DFT results

When NiIr2Se4 (C2/m) (-2.4% uniaxial strain along [001]) is calculated with optB88-vdW, the calculated band gap Eg is 0.00 eV.
When C8H7ClO2Ru (P-1) (under 4 GPa) is calculated with HSE06+D3, the calculated lowest direct bandgap is 3.925 eV.
When B2 TiCo (Pm-3m) is calculated with EV93, the net spin moment is 0.43 μ_B/atom.
When Fe4Pt6CoNi (P4/mmm) (under 6 GPa) is calculated with r²SCAN, the net spin moment is 1.47 μ_B/atom.
When LuGa2Al4P7 (Imm2) (at 2 GPa) is calculated with r²SCAN, the lattice parameter a is 3.883 angstrom, the lattice parameter b is 3.885 angstrom, the c-axis length is 39.09 angstrom, the mass per unit volume is 3.600 g/cm³, the mean nearest-neighbour (NN) spacing is 2.375 angstrom and the d_min(Ga–first shell) is 2.358 angstrom.
We ran r²SCAN on Na6Si2O7 (C2/m) and found that its mass per unit volume is 2.409 g/cm³, its mean nearest-neighbour (NN) spacing is 1.869 angstrom, its lattice parameter a is 12.49 angstrom, its lattice parameter b is 9.898 angstrom, its c-axis length is 10.73 angstrom and its cell angle beta (conventional cell) is 107.5 °.
When TaNb3Co4P4 (Pm) ([100], [001] shear strain component = +6.75%) is calculated with r²SCAN, the strain energy per atom is 23.53 meV atom⁻¹ and the τ is 8.951 GPa.
We ran TM on ScCoAlGa (Cmc2_1) (remark: doubtful: it includes the strain energy of another functional's geometry) and found that its E_f is -0.55 eV/atom.